Relaxed structures from a DFT study of P on N's site at the perfect basal screw dislocation in GaN (P63mc)

They can include metastable forms and reference structures, such as a clean host or a free molecule. Learned potentials proposed many of the starting structures, and made any amorphous part.

The defect in the perfect supercell (Ga288N287P, charge +1, net moment 1 μB), relaxed in r2SCAN:
576
Lattice="16.5425 -15.5511 0 16.5425 15.5511 0 0 0 12.7345" pbc="T T T"
N 20.226 -10.987 0
Ga 18.378 -10.367 0.001
N 12.861 -8.41 -0.001
N 18.378 -8.416 0
N 23.892 -8.417 0
Ga 9.188 -7.779 -0.001
Ga 14.701 -7.774 0
Ga 20.216 -7.774 -0.001
N 9.19 -5.827 0
N 14.702 -5.823 0
N 20.216 -5.823 -0.001
N 25.729 -5.828 -0.001
Ga 7.352 -5.191 0.001
Ga 12.865 -5.186 -0.001
Ga 18.378 -5.185 0
N 7.351 -3.236 0.003
N 12.865 -3.234 0
N 18.378 -3.233 0
Ga 9.191 -2.598 0.002
Ga 14.703 -2.596 0
Ga 20.215 -2.596 -0.001
N 9.194 -0.644 0.001
N 14.704 -0.644 0
N 20.215 -0.644 -0.001
Ga 7.361 -0.004 0.003
Ga 12.867 -0.006 0
Ga 18.378 -0.007 -0.001
N 7.353 1.949 0.001
N 12.865 1.946 0
N 18.378 1.945 0
Ga 9.193 2.588 0.001
Ga 14.703 2.582 0
Ga 20.216 2.582 -0.001
N 9.189 4.54 0
N 14.701 4.535 -0.001
Ga 7.354 5.183 0
Ga 12.862 5.171 -0.001
N 23.894 7.13 -0.001
Ga 20.226 7.748 -0.001
Ga 9.188 7.771 -0.001
Ga 14.692 12.944 0.002
N 15.572 -13.536 1.587
Ga 17.459 -12.981 1.595
N 11.943 -11.005 1.59
N 17.459 -11.02 1.591
Ga 15.621 -10.368 1.59
Ga 21.146 -10.352 1.592
N 10.106 -8.417 1.591
N 15.622 -8.416 1.591
N 21.138 -8.406 1.591
Ga 11.942 -7.774 1.591
Ga 17.459 -7.775 1.592
Ga 22.977 -7.773 1.592
N 6.434 -5.829 1.592
N 11.945 -5.823 1.591
N 17.459 -5.824 1.591
N 22.974 -5.823 1.591
Ga 10.108 -5.187 1.592
Ga 15.621 -5.185 1.591
Ga 21.135 -5.187 1.591
Ga 26.647 -5.191 1.59
N 4.589 -3.236 1.593
N 10.109 -3.235 1.592
N 15.622 -3.234 1.592
N 21.134 -3.235 1.591
N 26.644 -3.237 1.59
Ga 6.432 -2.597 1.594
Ga 11.947 -2.597 1.592
Ga 17.459 -2.596 1.591
Ga 22.971 -2.597 1.591
Ga 28.48 -2.6 1.589
P 0.913 -0.668 1.593
N 6.436 -0.642 1.593
N 11.949 -0.644 1.592
N 17.46 -0.644 1.591
N 22.97 -0.644 1.59
N 28.468 -0.642 1.588
Ga 4.6 0.002 1.597
Ga 10.113 -0.006 1.593
Ga 15.622 -0.007 1.591
Ga 21.132 -0.006 1.591
Ga 26.629 -0.003 1.589
Ga 31.915 0.093 1.573
N 10.108 1.947 1.593
N 15.622 1.945 1.592
N 21.135 1.946 1.591
N 26.643 1.949 1.59
N 4.594 1.956 1.593
Ga 6.44 2.591 1.594
Ga 11.947 2.584 1.592
Ga 17.459 2.582 1.591
Ga 22.972 2.584 1.591
Ga 28.478 2.595 1.589
N 6.435 4.543 1.592
N 11.944 4.536 1.592
N 17.459 4.535 1.591
N 22.977 4.535 1.591
Ga 10.108 5.178 1.592
Ga 15.62 5.169 1.591
Ga 21.138 5.167 1.591
Ga 26.646 5.182 1.59
N 10.105 7.131 1.591
N 15.618 7.123 1.591
N 21.142 7.117 1.591
Ga 17.459 7.749 1.592
Ga 11.944 7.765 1.591
Ga 22.976 7.767 1.592
N 11.943 9.719 1.591
N 17.459 9.709 1.592
Ga 15.589 10.292 1.59
Ga 21.138 10.353 1.593
N 15.573 12.232 1.589
Ga 17.46 12.666 1.596
N 18.405 -13.535 3.222
Ga 14.681 -12.928 3.202
N 14.696 -10.987 3.19
N 20.228 -10.985 3.185
Ga 12.855 -10.359 3.183
Ga 18.379 -10.368 3.182
N 12.862 -8.411 3.183
N 18.378 -8.416 3.182
N 23.893 -8.416 3.184
Ga 9.188 -7.779 3.184
Ga 14.701 -7.775 3.182
Ga 20.217 -7.774 3.185
N 9.19 -5.827 3.184
N 14.702 -5.824 3.182
N 20.216 -5.823 3.183
N 25.729 -5.828 3.183
Ga 7.353 -5.191 3.184
Ga 12.865 -5.186 3.183
Ga 18.378 -5.185 3.183
Ga 23.892 -5.187 3.183
N 7.351 -3.236 3.184
N 12.865 -3.234 3.184
N 18.378 -3.234 3.183
N 23.89 -3.235 3.183
N 29.398 -3.24 3.183
Ga 3.677 -2.607 3.194
Ga 9.191 -2.597 3.184
Ga 14.703 -2.596 3.183
Ga 20.215 -2.596 3.183
Ga 25.726 -2.598 3.183
N 3.745 -0.645 3.23
N 9.195 -0.644 3.184
N 14.704 -0.644 3.183
N 20.215 -0.644 3.183
N 25.722 -0.644 3.183
N 31.182 -0.645 3.206
Ga 7.361 -0.005 3.185
Ga 12.867 -0.006 3.183
Ga 18.377 -0.007 3.183
Ga 23.884 -0.006 3.182
Ga 29.349 0.001 3.199
N 7.354 1.949 3.186
N 12.865 1.946 3.184
N 18.378 1.945 3.183
N 23.89 1.946 3.183
N 29.393 1.954 3.185
Ga 3.704 2.624 3.193
Ga 9.193 2.587 3.185
Ga 14.703 2.582 3.183
Ga 20.216 2.582 3.183
Ga 25.725 2.589 3.183
N 9.19 4.54 3.184
N 14.701 4.535 3.183
N 20.218 4.534 3.184
N 25.73 4.541 3.183
Ga 7.354 5.183 3.184
Ga 12.862 5.171 3.184
Ga 18.379 5.168 3.184
Ga 23.892 5.177 3.183
N 12.858 7.123 3.184
N 18.381 7.123 3.186
N 23.894 7.13 3.184
Ga 14.696 7.748 3.191
Ga 20.227 7.747 3.185
Ga 9.188 7.771 3.184
N 14.69 9.698 3.197
N 20.236 9.696 3.186
Ga 18.396 10.291 3.211
Ga 12.857 10.355 3.184
N 18.405 12.229 3.224
Ga 14.695 12.942 3.177
Ga 1.964 0.089 3.382
N 15.623 -13.595 4.77
Ga 17.453 -12.927 4.798
N 11.942 -11.007 4.775
N 17.455 -10.986 4.782
Ga 15.617 -10.352 4.78
Ga 21.143 -10.357 4.781
N 10.107 -8.418 4.775
N 15.62 -8.406 4.776
N 21.137 -8.409 4.777
Ga 11.944 -7.776 4.776
Ga 17.46 -7.774 4.774
Ga 22.976 -7.775 4.776
N 6.437 -5.831 4.777
N 11.946 -5.824 4.775
N 17.46 -5.823 4.774
N 22.973 -5.824 4.775
Ga 10.109 -5.188 4.775
Ga 15.621 -5.186 4.774
Ga 21.135 -5.186 4.774
Ga 26.646 -5.191 4.775
N 4.603 -3.242 4.782
N 10.109 -3.236 4.776
N 15.622 -3.234 4.775
N 21.134 -3.234 4.775
N 26.644 -3.238 4.775
Ga 6.441 -2.602 4.78
Ga 11.948 -2.597 4.775
Ga 17.459 -2.596 4.775
Ga 22.971 -2.597 4.775
Ga 28.48 -2.602 4.777
N 0.923 -0.646 4.839
N 6.468 -0.648 4.79
N 11.95 -0.644 4.775
N 17.459 -0.644 4.774
N 22.97 -0.644 4.775
N 28.462 -0.648 4.788
Ga 4.651 0.001 4.81
Ga 10.115 -0.005 4.776
Ga 15.622 -0.006 4.774
Ga 21.132 -0.007 4.774
Ga 26.628 -0.003 4.779
Ga 32.165 0.002 4.77
N 10.11 1.947 4.776
N 15.621 1.946 4.775
N 21.135 1.946 4.775
N 26.642 1.949 4.775
N 4.608 1.955 4.784
Ga 6.446 2.595 4.781
Ga 11.948 2.585 4.776
Ga 17.46 2.582 4.775
Ga 22.971 2.585 4.775
Ga 28.476 2.594 4.779
N 6.436 4.546 4.777
N 11.945 4.537 4.777
N 17.46 4.534 4.776
N 22.975 4.537 4.775
Ga 10.109 5.179 4.776
Ga 15.62 5.166 4.777
Ga 21.137 5.17 4.777
Ga 26.646 5.182 4.775
N 10.106 7.131 4.776
N 15.618 7.117 4.779
N 21.141 7.122 4.78
Ga 17.456 7.746 4.783
Ga 11.943 7.767 4.776
Ga 22.977 7.767 4.777
N 11.941 9.721 4.777
N 17.452 9.696 4.79
Ga 15.621 10.353 4.774
Ga 21.143 10.354 4.779
N 15.625 12.315 4.768
Ga 17.468 12.942 4.776
N 18.384 -13.595 6.374
Ga 14.698 -12.96 6.367
N 14.7 -11.008 6.367
N 20.218 -11.003 6.368
Ga 12.862 -10.367 6.367
Ga 18.382 -10.355 6.37
N 12.864 -8.416 6.366
N 18.38 -8.408 6.368
N 23.893 -8.416 6.368
Ga 9.189 -7.78 6.367
Ga 14.701 -7.772 6.368
Ga 20.218 -7.771 6.369
N 9.192 -5.828 6.368
N 14.702 -5.822 6.367
N 20.216 -5.821 6.367
N 25.729 -5.827 6.367
Ga 7.355 -5.192 6.369
Ga 12.865 -5.186 6.367
Ga 18.378 -5.184 6.366
Ga 23.891 -5.188 6.367
N 7.358 -3.239 6.371
N 12.866 -3.234 6.367
N 18.378 -3.233 6.366
N 23.89 -3.235 6.367
N 29.407 -3.236 6.365
Ga 3.68 -2.602 6.37
Ga 9.196 -2.598 6.37
Ga 14.704 -2.596 6.367
Ga 20.215 -2.596 6.366
Ga 25.726 -2.598 6.367
N 3.686 -0.642 6.377
N 9.206 -0.645 6.372
N 14.705 -0.644 6.366
N 20.214 -0.644 6.366
N 25.72 -0.646 6.369
N 31.241 -0.642 6.36
Ga 1.849 0.002 6.405
Ga 7.376 -0.003 6.377
Ga 12.869 -0.006 6.367
Ga 18.377 -0.007 6.366
Ga 23.884 -0.005 6.367
Ga 29.401 -0.004 6.366
N 7.359 1.95 6.372
N 12.865 1.946 6.367
N 18.378 1.945 6.367
N 23.889 1.947 6.367
N 29.404 1.949 6.364
Ga 3.681 2.598 6.371
Ga 9.197 2.59 6.37
Ga 14.703 2.583 6.368
Ga 20.215 2.582 6.367
Ga 25.725 2.589 6.368
N 9.191 4.541 6.368
N 14.701 4.535 6.369
N 20.217 4.534 6.368
N 25.73 4.54 6.367
Ga 7.355 5.184 6.369
Ga 12.865 5.176 6.367
Ga 18.379 5.169 6.369
Ga 23.892 5.178 6.367
N 12.864 7.13 6.367
N 18.382 7.121 6.371
N 23.895 7.13 6.368
Ga 9.189 7.771 6.368
Ga 14.701 7.766 6.368
Ga 20.218 7.762 6.368
N 14.701 9.721 6.367
N 20.219 9.717 6.368
Ga 12.863 10.359 6.366
Ga 18.381 10.352 6.37
N 18.384 12.308 6.371
Ga 14.703 12.953 6.363
N 15.622 -13.601 7.956
Ga 17.457 -12.95 7.958
N 11.944 -11.01 7.957
N 17.459 -11.001 7.958
Ga 15.619 -10.364 7.957
Ga 21.14 -10.364 7.959
N 10.108 -8.419 7.958
N 15.621 -8.413 7.958
N 21.137 -8.414 7.959
Ga 11.945 -7.778 7.958
Ga 17.458 -7.771 7.958
Ga 22.975 -7.777 7.959
N 6.434 -5.83 7.959
N 11.947 -5.826 7.959
N 17.459 -5.821 7.958
N 22.972 -5.825 7.958
Ga 10.111 -5.189 7.959
Ga 15.621 -5.183 7.958
Ga 21.135 -5.184 7.958
Ga 26.648 -5.19 7.958
N 4.599 -3.239 7.961
N 10.112 -3.237 7.96
N 15.621 -3.232 7.959
N 21.133 -3.233 7.958
N 26.649 -3.236 7.957
Ga 6.439 -2.6 7.96
Ga 11.95 -2.597 7.96
Ga 17.459 -2.596 7.959
Ga 22.97 -2.597 7.958
Ga 28.486 -2.599 7.957
N 0.909 -0.651 7.957
N 6.445 -0.644 7.962
N 11.955 -0.645 7.96
N 17.46 -0.644 7.958
N 22.966 -0.645 7.956
N 28.482 -0.644 7.954
Ga 4.613 -0.002 7.96
Ga 10.123 -0.004 7.96
Ga 15.622 -0.007 7.959
Ga 21.13 -0.006 7.957
Ga 26.643 -0.005 7.956
Ga 32.157 -0.004 7.954
N 10.113 1.948 7.96
N 15.621 1.945 7.959
N 21.134 1.945 7.958
N 26.647 1.948 7.957
N 4.6 1.952 7.961
Ga 6.439 2.592 7.961
Ga 11.951 2.587 7.96
Ga 17.459 2.581 7.959
Ga 22.97 2.586 7.958
Ga 28.483 2.589 7.956
N 6.433 4.544 7.96
N 11.947 4.539 7.959
N 17.458 4.534 7.958
N 22.973 4.538 7.958
Ga 10.111 5.18 7.959
Ga 15.621 5.174 7.958
Ga 21.136 5.175 7.958
Ga 26.648 5.181 7.957
N 10.107 7.132 7.959
N 15.621 7.128 7.958
N 21.138 7.128 7.959
Ga 11.945 7.769 7.958
Ga 17.46 7.763 7.959
Ga 22.975 7.767 7.959
N 11.944 9.723 7.957
N 17.458 9.718 7.959
Ga 15.62 10.358 7.958
Ga 21.139 10.357 7.959
N 15.621 12.314 7.957
Ga 17.46 12.945 7.958
N 18.382 -13.595 9.544
Ga 14.696 -12.959 9.545
N 14.7 -11.007 9.547
Ga 12.861 -10.367 9.547
Ga 18.381 -10.355 9.546
N 12.864 -8.416 9.55
N 18.38 -8.408 9.549
Ga 9.189 -7.78 9.55
Ga 14.7 -7.771 9.548
Ga 20.218 -7.771 9.549
N 14.702 -5.821 9.55
N 20.216 -5.821 9.55
N 25.728 -5.827 9.548
Ga 7.355 -5.192 9.55
Ga 23.891 -5.188 9.549
N 23.889 -3.236 9.549
N 29.406 -3.237 9.549
Ga 3.679 -2.602 9.55
Ga 25.725 -2.598 9.547
N 3.683 -0.642 9.546
N 9.203 -0.645 9.55
N 20.214 -0.644 9.55
N 25.717 -0.646 9.541
N 31.238 -0.642 9.546
Ga 1.846 0.003 9.506
Ga 7.374 -0.003 9.545
Ga 23.882 -0.005 9.546
Ga 29.398 -0.005 9.544
N 23.888 1.947 9.548
N 29.403 1.949 9.548
Ga 3.68 2.598 9.549
Ga 20.215 2.582 9.55
Ga 25.724 2.589 9.546
N 14.701 4.535 9.549
N 20.217 4.534 9.549
N 25.729 4.541 9.548
Ga 7.355 5.184 9.55
Ga 18.379 5.169 9.548
Ga 23.891 5.178 9.549
N 12.864 7.13 9.55
N 18.381 7.121 9.547
N 23.895 7.13 9.55
Ga 9.188 7.771 9.55
Ga 14.701 7.766 9.549
N 14.701 9.721 9.549
Ga 12.862 10.36 9.549
Ga 18.38 10.352 9.547
N 18.383 12.308 9.547
N 20.217 -11.003 9.551
N 23.893 -8.416 9.55
N 9.191 -5.828 9.55
Ga 12.865 -5.185 9.55
Ga 18.378 -5.184 9.55
N 7.357 -3.238 9.551
N 12.866 -3.234 9.552
N 18.378 -3.233 9.55
Ga 9.195 -2.599 9.551
Ga 14.704 -2.596 9.552
Ga 20.215 -2.596 9.55
N 14.705 -0.644 9.551
Ga 12.869 -0.006 9.552
Ga 18.377 -0.007 9.55
N 7.358 1.949 9.55
N 12.866 1.946 9.551
N 18.378 1.945 9.55
Ga 9.197 2.589 9.551
Ga 14.704 2.582 9.55
N 9.19 4.541 9.55
Ga 12.865 5.176 9.55
Ga 20.218 7.763 9.55
N 20.218 9.718 9.551
Ga 14.701 12.953 9.55
N 15.62 -13.595 11.142
Ga 17.449 -12.925 11.118
N 11.941 -11.006 11.139
N 17.454 -10.985 11.135
Ga 15.615 -10.35 11.134
Ga 21.142 -10.358 11.138
N 10.107 -8.417 11.142
N 15.62 -8.405 11.14
N 21.137 -8.41 11.14
Ga 11.944 -7.775 11.14
Ga 17.46 -7.773 11.143
Ga 22.976 -7.775 11.142
N 6.436 -5.83 11.141
N 11.946 -5.824 11.142
N 17.46 -5.823 11.142
N 22.973 -5.824 11.142
Ga 10.108 -5.188 11.143
Ga 15.621 -5.186 11.142
Ga 21.135 -5.185 11.142
Ga 26.645 -5.191 11.14
N 4.601 -3.241 11.14
N 10.109 -3.235 11.144
N 15.622 -3.234 11.143
N 21.134 -3.234 11.142
N 26.642 -3.238 11.139
Ga 6.44 -2.603 11.142
Ga 11.948 -2.597 11.144
Ga 17.459 -2.596 11.143
Ga 22.971 -2.597 11.141
Ga 28.478 -2.602 11.136
N 0.918 -0.646 11.075
N 6.461 -0.648 11.135
N 11.95 -0.644 11.143
N 17.46 -0.644 11.142
N 22.969 -0.644 11.14
N 28.454 -0.648 11.118
Ga 4.644 0.003 11.111
Ga 10.114 -0.005 11.145
Ga 15.623 -0.006 11.143
Ga 21.132 -0.007 11.141
Ga 26.624 -0.003 11.13
Ga 32.156 0.001 11.136
N 10.11 1.948 11.144
N 15.622 1.946 11.143
N 21.134 1.946 11.141
N 26.64 1.949 11.138
N 4.605 1.954 11.138
Ga 6.445 2.595 11.141
Ga 11.948 2.585 11.143
Ga 17.46 2.582 11.142
Ga 22.971 2.585 11.141
Ga 28.474 2.595 11.133
N 6.434 4.545 11.142
N 11.945 4.537 11.141
N 17.46 4.534 11.141
N 22.975 4.537 11.141
Ga 10.109 5.179 11.142
Ga 15.62 5.166 11.14
Ga 21.137 5.171 11.14
Ga 26.645 5.182 11.14
N 10.105 7.131 11.142
N 15.618 7.117 11.137
N 21.14 7.123 11.138
Ga 17.456 7.747 11.135
Ga 11.943 7.767 11.141
Ga 22.976 7.767 11.142
N 11.94 9.721 11.138
N 17.452 9.697 11.127
Ga 15.62 10.353 11.141
Ga 21.142 10.354 11.14
N 15.623 12.315 11.146
Ga 17.465 12.942 11.141
Ga 1.954 0.096 12.52
N 18.402 -13.537 12.694
Ga 14.678 -12.926 12.711
N 14.695 -10.985 12.724
Ga 12.854 -10.358 12.731
Ga 23.892 -5.187 12.733
N 23.889 -3.235 12.733
N 29.396 -3.241 12.73
Ga 3.675 -2.61 12.73
Ga 25.726 -2.598 12.732
N 3.729 -0.645 12.7
N 25.721 -0.644 12.729
N 31.166 -0.645 12.694
Ga 23.883 -0.006 12.732
Ga 29.341 0.001 12.704
N 23.89 1.947 12.733
N 29.391 1.955 12.726
Ga 3.704 2.624 12.732
Ga 25.725 2.589 12.732
N 20.218 4.535 12.733
N 25.73 4.541 12.733
Ga 18.379 5.169 12.733
Ga 23.891 5.177 12.733
N 12.858 7.123 12.733
N 18.381 7.123 12.731
Ga 14.696 7.747 12.726
N 14.69 9.697 12.719
N 20.235 9.698 12.733
Ga 18.394 10.292 12.708
Ga 12.856 10.355 12.73
N 18.402 12.232 12.695
